Computed values

## Rb$_2$NiOs$_3$O$_{12}$ (C2, monoclinic)
DFT (r2SCAN) results
Os–O nearest-neighbor distance: 1.78 Å
Ni–O nearest-neighbor distance: 1.95 Å
Rb–O nearest-neighbor distance: 3.01 Å

## Tl$_2$CdP$_2$O$_7$ (C2/c, monoclinic)
DFT (r2SCAN) results
P–O nearest-neighbor distance: 1.51 Å
Cd–O nearest-neighbor distance: 2.28 Å
Tl–O nearest-neighbor distance: 2.72 Å

## CsK4Hg3F12 (Im-3)
DFT (r2SCAN) results
Hg–F nearest-neighbor distance: 2.14 Å
K–F nearest-neighbor distance: 2.58 Å
Cs–F nearest-neighbor distance: 3.38 Å

## C$_7$H$_4$CuNS$_2$ (I$\bar{4}$, tetragonal)
r2SCAN+rVV10 results
H–C nearest-neighbor distance: 1.08 Å
N–C nearest-neighbor distance: 1.32 Å
first-neighbor distance r(C–C): 1.38 Å
C–S nearest-neighbor distance: 1.74 Å
N–Cu nearest-neighbor distance: 1.98 Å